Calculated properties

r2SCAN+rVV10 predicts that tetragonal Cs₂NbBr₅Cl (space group I4mm) has a principal component of the electric field gradient at the cesium site of -2.00 ×10²¹ V/m², a Cs quadrupolar asymmetry parameter ηQ of 0.62, an absolute value of the nuclear quadrupole coupling constant of cesium of 0.166 MHz, a highest-frequency Cs NQR line of 0.034 MHz, a principal component of the electric field gradient at the niobium site of 10.1 ×10²¹ V/m² and a Nb quadrupolar asymmetry parameter ηQ of 0.00.
r2SCAN+rVV10 predicts that tetragonal Ac₂SnO₂ (space group I4/mmm) has a principal component of the electric field gradient at the actinium site of 6.78 ×10²¹ V/m², an Ac quadrupolar asymmetry parameter ηQ of 0.00, a principal component of the electric field gradient at the tin site of -45.4 ×10²¹ V/m², a Sn quadrupolar asymmetry parameter ηQ of 0.00, a principal component of the electric field gradient at the oxygen site of 0.87 ×10²¹ V/m² and an O quadrupolar asymmetry parameter ηQ of 0.00.